1. (1 1 0)-oriented rock-salt baria surface [Fm-3m, No. 225], d_slab = 9.8 Å: PBEsol computed smallest direct gap 1.491 eV; vs experimental value: bulk BaO (NaCl type, Fm-3m): smallest direct gap = 3.98 eV (single crystal, 2 K, direct gap at X point)
2. GaAl2B3N3P3 [P31m, No. 157]: PBE+D3(BJ) computed smallest direct gap 1.158 eV
3. Ga2InP2As [Imm2, No. 44]: PBEsol+D3(BJ) computed smallest direct gap 0.723 eV
4. (11-20)-oriented Al2AsSb surface [P3m1, No. 156], d_slab = 6.3 Å: HSE06@PBE computed smallest direct gap 1.468 eV